Simulation summary

With DFT (r2SCAN), we obtain for orthorhombic Th₂Au₂Sn (space group Cmmm) an enthalpy of formation of -0.75 eV/atom.
Calculations on orthorhombic ThTiB₄ (space group Cmmm) with DFT (PBE) yield a density of 7.84 g/cm^3, an E_hull (compound itself excluded from the hull) of 98 meV atom⁻¹, an E_coh of 6.79 eV/atom and a D(EF) of 0.24 per eV per atom.